1. amorphous InGaZnO4 of low density (5.53 g/cm³), O atom (bonded to 2 Ga and 1 Zn; 2.91 Å from the defect) at an O vacancy (charge 0; the missing O was bonded to 1 In, 1 Ga and 1 Zn; nearest metals Zn at 1.4 Å, Ga at 1.7 Å, In at 1.9 Å, Zn at 2.8 Å and Zn at 3.4 Å): LAK on r²SCAN geometries (remark: such values missed their lab check; a learned potential made the glass) ¹⁷O quadrupole coupling constant (C_Q) 5.46 MHz